First-principles data

Calculations on the gas-phase dissociation SFBr⁺ → SBr + F⁺ with ωB97M-V//ωB97X-D3(BJ) (remark: not checked against measurements) yield a D(0 K) of 11.45 eV.
With ωB97M-V//ωB97X-D3(BJ), we obtain for gas-phase elimination of atomic chlorine from RhClBr⁺ yielding RhBr⁺ (remark: not checked against measurements; a ground state's spin is unsure) a D(0 K) of 1.80 eV.
Calculations on the gas-phase dissociation CF2ClBr⁺ → CF2Br + Cl⁺ with ωB97M-V//ωB97X-D3(BJ) (remark: not checked against measurements) yield a D(0 K) of 5.50 eV.
With ωB97M-V//ωB97X-D3(BJ), we obtain for the gas-phase dissociation Nb(NEt2)2⁺ (rearranged) → Nb(NEt2)⁺ (rearranged) + NEt2 (remark: not checked against measurements) a D(0 K) of 3.75 eV.
Calculations on the breakup of the free Hf(GeH3)Cl3⁻ ion into separated HfCl3 and GeH3⁻ fragments with ωB97M-V//ωB97X-D3(BJ) (remark: not checked against measurements) yield a D(0 K) of 2.41 eV.
With ωB97M-V//ωB97X-D3(BJ), we obtain for gas-phase elimination of atomic hydrogen from CH2FCF2⁺ yielding C2HF3⁺ (parent molecule: 1,1,2-trifluoroethyl radical) (remark: not checked against measurements) a D(0 K) of 3.43 eV.
With ωB97M-V//ωB97X-D3(BJ), we obtain for the gas-phase dissociation GaH2Ph⁺ → GaHPh + H⁺ (remark: not checked against measurements) a D(0 K) of 8.02 eV.
With ωB97M-V//ωB97X-D3(BJ), we obtain for the gas-phase dissociation TaCl4(dmae)⁻ → TaCl4⁻ + dmae (dmae: 2-dimethylaminoethoxo) (remark: not checked against measurements; the double hybrid and the other functionals disagree; a ground state's spin is unsure) a D(0 K) of 5.03 eV.
Calculations on the gas-phase dissociation AsPhCl2⁻ → AsCl2 + Ph⁻ with ωB97M-V//ωB97X-D3(BJ) (remark: not checked against measurements) yield a D(0 K) of 3.53 eV.
With ωB97M-V//ωB97X-D3(BJ), we obtain for the Cl⁻ + ScCl2(C2H4) dissociation channel of isolated ScCl3(C2H4)⁻ (remark: not checked against measurements) a D(0 K) of 2.86 eV.
Calculations on the gas-phase dissociation GaMe2(OSiMe3)⁺ → GaMe(OSiMe3)⁺ + CH3 with ωB97M-V//ωB97X-D3(BJ) (remark: not checked against measurements) yield a D(0 K) of 0.78 eV.
With ωB97M-V//ωB97X-D3(BJ), we obtain for the gas-phase dissociation Hf(CH2SiMe3)Cl3⁺ (rearranged) → HfCl3 + CH2SiMe3⁺ (rearranged) (remark: not checked against measurements) a D(0 K) of 0.93 eV.